r2SCAN0 gives C₁₁H₂₄Cl₆Ga₂Te₂ in P-1 a calculated lowest direct band-gap energy E_dir of 6.028 eV.
HSE06+D3 gives ScSiSe₃ in P-31m (on the lattice of ScSiTe3) a calculated lowest direct band-gap energy E_dir of 2.245 eV, a Hill-averaged shear modulus GH of 9.27 GPa, an E_VRH of 19.89 GPa, an elastic stiffness constant C11 of 63.66 GPa, an elastic stiffness constant C12 of 9.07 GPa and an elastic stiffness constant C13 of -3.82 GPa.